DFT-r2SCAN run on SrMg2Pt (#160), In(Mg) center (site 2 of 2), x_In = 25% finished: length of lattice vector a = 4.674 Å, unit cell dimension c = 16.83 Å, doped-site bond distance d_avg, averaged over the 6 nearest neighbours = 2.820 Å, volumetric strain based on volume per atom = 0.759 %
optB88-vdW run on zinc (#166) finished: density of states within about 0.4 eV of the Fermi energy = 0.255 states/eV per atom
SevenNet-0 (machine-learned potential) run on Sc5MnCu4 (P4/mmm), (110) surface, 9.0 Å film finished: specific surface energy = 1.1 J m⁻²
PBE0+SOC run on Mg15CdGe8O32 (#166) finished: calculated largest eigenvalue gap in the neighborhood of the Fermi level = 5.420 eV, calculated HOMO-LUMO gap = 5.420 eV
DFT (LDA) run on In3Te2, (11-20)-cut slab, with a thickness of about 9 Å finished: density of states within about 0.2 eV of the Fermi energy = 0.384 states/eV per atom
DFT (LDA) run on Ca2Ga3Al(010) surface (#8), 9.0-Å-thick slab (remark: doubtful: it includes the strain energy of another functional's geometry) finished: specific surface energy = 1.1 J m⁻²
DFT-HSE06 run on LaNi4In6(001) surface (#121), 14.2-Å-thick slab finished: electron work function = 4.3 eV
DFT-HSE06 run on LiBaAlF6(11-20) surface (#149), 7.7-Å-thick slab finished: EA = 1.3 eV
optB86b-vdW run on Mg4LaZn (#51), neutral Va(Zn) center, pure-element reservoirs, 24-atom supercell (remark: doubtful: it includes the strain energy of another functional's geometry) finished: defect formation energy = 0.8 eV
DFT-PBEsol run on Mg2CuNiGe2 (#72) finished: cell volume per atom = 16 Å³ per atom
DFT-PBEsol run on MgTm(110) surface (#221), 5.4-Å-thick slab finished: specific surface energy = 0.8 J m⁻²
MS-PBEl run on Hf3C2(11-20) surface (#166), 9.8-Å-thick slab finished: density of states within about 0.2 eV of the Fermi energy = 0.624 states/eV per atom
AK13 run on Al3NP2 (#115), O(P) center (site 3 of 3), 1 in every 16 substituted (remark: doubtful) finished: total spin magnetic moment of the cell = 0.144 Bohr magnetons, maximum site-projected spin moment = 0.010 Bohr magnetons
SevenNet-l3i5 (machine-learned potential) run on La2ZnN2 (#139), O(N) center, 1 in every 10 substituted finished: substitution energy = -2.9 eV
DFT (LDA) run on chalcopyrite CuBSe2(110) surface, 9.3-Å-thick slab finished: calculated E_gap = 1.2 eV
rVV10 run on CdSn2S3 (Imm2) finished: length of lattice vector a = 4.131 Å, lattice parameter b = 17.09 Å, unit cell dimension c = 4.271 Å, ρ_calc = 4.912 g/cm3, mean distance to the closest neighbouring atom = 2.688 Å, average interlayer distance d = 8.545 Å
DFT-HSE06 run on HfRuPtSi2 (#119) finished: density of states within about 0.4 eV of the Fermi energy = 0.286 states/eV per atom
DFT-HSE06 run on LaTaO4 (I41/a), (001) surface, 11.5 Å film finished: calculated E_gap = 5.8 eV
PET-OMAD-S (machine-learned potential) run on ZrCo3Si2 (#191), Sn(Si) center, 1 in every 12 substituted finished: substitution energy = 2.7 eV
DFT-PBEsol run on SrRuGa, (101)-cut slab, ~8 Å thick, indexed on the ordered crystal's axes, outermost Ga replaced by Sn finished: mean distance to the closest neighbouring atom = 2.641 Å, separation of the outermost nuclei along the surface normal = 7.140 Å, nearest-neighbor distance between a substituted site and the rest of the film = 2.616 Å
DFT-HSE06 run on Ta4Mo3Ir (#47) (remark: doubtful: the average over energy may be far from the value at the Fermi level itself, and can even change the other way) finished: density of states within about 0.4 eV of the Fermi energy = 0.431 states/eV per atom
DFT-r2SCAN run on Sr2Bi2O5 (#11), Ge(Bi) center (site 2 of 2), 1 in every 8 substituted finished: substitution energy = -0.5 eV
DFT (LDA) run on Ag8Ge (#139) (remark: doubtful: it includes the strain energy of another functional's geometry) finished: enthalpy of formation = 0.1 eV/atom
DFT-PBEsol run on NiTi2O5 (#63), P(O) center (next to 1 Ni and 3 Ti), 1 in every 30 substituted finished: calculated largest eigenvalue gap in the neighborhood of the Fermi level = 0.301 eV, calculated HOMO-LUMO gap = 0.301 eV
DFT-r2SCAN run on Ti3Pd3Ge2Si(10-10) surface (#189), 22.6-Å-thick slab finished: density of states within about 0.2 eV of the Fermi energy = 0.610 states/eV per atom
DFT-PBEsol run on Ca5ZnO6(010) surface (#12), 10.0-Å-thick slab finished: calculated lowest direct band-gap energy E_dir = 2.110 eV
r2SCAN+SOC run on Pt5Ni3Cu8 (#12), Pd(Pt) center (site 1 of 3), 1 in every 15 substituted finished: density of states within about 0.4 eV of the Fermi energy = 0.712 states/eV per atom
DFT-PBEsol run on TiPt5P (P4/mmm), Te substituting for P, 1 in 4 finished: density of states within about 0.4 eV of the Fermi energy = 0.678 states/eV per atom
vdW-DF-cx run on Ba4PtPd2 (#122), Au(Pt) center, 1 in every 4 substituted finished: density of states within about 0.4 eV of the Fermi energy = 0.516 states/eV per atom
DFT-HSE06 run on TiTa2Ru5Al2 (#123), Fe(Ru) center (next to 8 Al), x_Fe = 20% finished: density of states within about 0.4 eV of the Fermi energy = 0.187 states/eV per atom
DFT-HSE06 run on ScTiSnN (#164) finished: density of states within about 0.4 eV of the Fermi energy = 0.382 states/eV per atom
DFT-r2SCAN run on B5N3As2 (#8) finished: enthalpy of formation = -0.2 eV/atom